[r2SCAN] diamond-cubic germanium, substitutional Be, at the measured lattice, charge -2, Td symmetry, atom: the defect's Be, with 4 Ge as neighbours: single-atom spring constant k_max along the stiffest direction with all other atoms clamped = 8.71 eV/Å², on-site force constant along the intermediate principal axis (all other atoms fixed) = 8.70 eV/Å², on-site force constant along the softest direction (all other atoms fixed) = 8.67 eV/Å²
[optB88-vdW//rev-vdW-DF2] surface reaction HCOOH(ads) + Cl(ads) → HCOO(ads) + HCl(ads) on Mo(321) bearing 7.2 preadsorbed Cl per nm², 1.11 nm² cell (remark: the same calculation in rev-vdW-DF2 missed its lab check on clean surfaces' barriers; the layer rearranges into a higher form than its reference, and a lower one may exist; the barrier may be too high, as the path starts above the reactants' lowest state): transition-state energy relative to the separately adsorbed reactants = 1.74 eV
[rev-vdW-DF2] NH2/NH-terminated β-Si3N4(0001) (6.0 NH2 nm⁻², 6.0 NH nm⁻²), band of the antisymmetric C-H stretch of CH3 bonded to N (the lower in wavenumber of 2 such; 2 modes per cell) at the reacting site before the step N-Hf(NH2)(NEtMe)2* + NH3 → N-Hf(NH2)2(NEtMe)* + HNEtMe (earlier: Hf(NEtMe)4 binds at N-H and loses NEtMe as HNEtMe, then NH3 replaces the grafted group's NEtMe with NH2, releasing HNEtMe), 1.5 nm² cell (remark: not checked against measurements): IR band intensity per simulation cell (electric field along the surface normal) = 52 km/mol
[binary-encounter-Bethe (BEB) theory on G0W0 levels//ωB97X-D3(BJ)] gaseous Cu(nacnac)(N2), name: (N,N'-dimethyl-2,4-pentanediiminato)(dinitrogen)copper (remark: not checked against measurements): peak electron-impact TICS = 30.9 Å², electron kinetic energy at the ionisation cross-section peak (E_peak) = 82 eV
[LAK on r²SCAN geometries] amorphous ternary oxide containing indium and zinc in a mole ratio of 2 to 1, In atom (with a share of the trapped electrons; neighbours O at 2.06, 2.13, 2.19 and 2.28 Å; nearest metal In at 2.78 Å; 1.75 Å from the defect) at an O vacancy holding one H (charge -1; as H on metal; the missing O was bonded to 3 In; nearest metals In at 1.7 Å, In at 1.9 Å, In at 2.2 Å, In at 3.3 Å and In at 3.7 Å) (remark: such values missed their lab check, which had only other elements; a learned potential made the glass; it may ionize in a larger cell; metals trap two of the electrons, and in HSE06 such forms are almost never as stable as charge +1; the sign means little, as η is near 1): ¹¹⁵In C_Q = -135 MHz, electric field gradient asymmetry parameter = 0.94
[LAK on r²SCAN geometries] amorphous In-Ga-Zn-O (In:Ga:Zn = 2:3:1), O atom (bonded to 1 In and 2 Ga; 2.85 Å from the defect) at interstitial H (charge +1; as a hydroxyl; nearest metals Ga at 2.4 Å, Ga at 2.5 Å, Ga at 2.9 Å, Ga at 2.9 Å and In at 3.4 Å) (remark: such values missed their lab check; a learned potential made the glass): ¹⁷O C_Q = 5.71 MHz
[HSE06+D3(BJ)//r²SCAN+rVV10] a 6-atom Mo cluster on bare GaN(10-10), lowest form found, unreacted with the surface (remark: the same calculation in r2SCAN+rVV10 missed its lab check; the intact adatom is only metastable; a larger cell may hold a lower, longer shape; the program warned about an electronic state; the flat form isn't level): cluster binding energy per atom vs. separated adatoms on the surface (positive = bound) = 1.47 eV
[r²SCAN+rVV10//rev-vdW-DF2] fragmentation of surface-bound SiH3CH3 into CH3 and SiH3 adsorbates on Si-terminated CoSi2(111) after preadsorption of 5.4 × 10¹⁴ Co atoms/cm², 1.12 nm² cell (remark: the same calculation in rev-vdW-DF2 missed its lab check on clean surfaces' barriers; may include the slab's own magnetism; only an estimate, as no saddle converged): transition-state energy referenced to the vapour-phase reactant = -1.19 eV